Calculated properties

r²SCAN gives an In atom (neighbours O at 2.05, 2.08 and 2.13 Å; nearest metal Zn at 3.13 Å; 3.08 Å from the defect) with the most spin in its sphere at an O vacancy holding one H (charge 0; as H on metal; the missing O was bonded to 2 In and 2 Zn; nearest metals Zn at 1.8 Å, Zn at 2.1 Å, In at 2.5 Å, In at 2.8 Å and In at 3.1 Å) in amorphous In-Zn oxide (In:Zn = 2:1) (remark: a learned potential made the glass; it may ionize in a larger cell; this form is never the stable one in HSE06) a s-projected atomic spin population (PAW sphere) of 0.123 electrons, a p-projected spin density integrated over the atomic PAW sphere of 0.070 electrons and an on-site d spin population (PAW sphere) of 0.007 electrons.

r²SCAN on HSE06 geometries predicts that Al on Mg's site next to a vacancy of Mg in MgO in Fm-3m (charge 0, spin 1/2, about Cs symmetry, nucleus: Mg with 6 O at 2.04 to 2.14 Å, 2.14 Å from the atom with the most spin, mean of 2 alike) (remark: HSE06, which gave the structure, may spread the hole too far; its structure isn't quite that of the measured centre; the isotropic part lacks core polarization) has an A_iso(²⁵Mg) of 1.83 MHz and a b(²⁵Mg) = (A∥ − a)/2 of -0.14 MHz.